Compound & Space group & Case & Method & Remark & Result \\
\hline
Cu$_2$Ga$_2$MgZn & P$\bar{3}$m1, trigonal & - & HSE06 & - & calculated VBM–CBM gap 0.00 eV \\
B$_4$InNP$_4$ & R3m, rhombohedral & - & PET-MAD-S 1.6 (machine-learned potential) & - & stiffness matrix element C44 73.09 GPa; Poisson's ratio (Hill) 0.222; v$_L$ (polycrystal) 8.651 km s⁻¹; transverse wave speed c$_T$ in a polycrystalline solid 5.169 km s⁻¹; elastic-constant Debye temperature T$_D$ 733.4 K \\
AuMo & P2$_1$/m, monoclinic & - & r²SCAN & - & crystal density 14.38 g/cm3; mean distance to the closest neighbouring atom 2.623 angstrom; cell parameter a 2.773 angstrom; b lattice parameter 3.106 angstrom; c 7.870 angstrom; conventional unit cell angle β 93.28 ° \\
CrTa$_2$Ti & P4/mmm, tetragonal & - & HISS+SOC & - & calculated VBM–CBM gap 0.00 eV \\
Pt3Se4Te2 & P-3m1 & - & HSE06 & doubtful: it includes the strain energy of another functional's geometry & heat of formation -0.45 eV per atom \\
Al$_5$As$_2$P$_3$ & Imm2, orthorhombic & - & PBEsol & - & volume 21.4 A^3/atom \\
Al$_3$Ga$_2$P$_5$ & C2, monoclinic & - & PBEsol & - & volume 20.3 A^3/atom \\
Au$_4$Ba$_2$Cd$_2$CuZn & C222, orthorhombic & in the Ba$_2$Cd$_2$Au$_4$ZnAg lattice & PBEsol & doubtful & electronic density of states near the Fermi level (within about 0.2 eV) 0.382 states/eV per atom \\